Within band alignment (HSE06, as a correction to r²SCAN+rVV10), the (100) face of Ga(OH)<sub>2</sub>F in No. 2 (remark: about 0.6 eV less on a face of like energy) is found to have a barrier for holes from InP by HSE06 at the most stable face of 4.47 eV.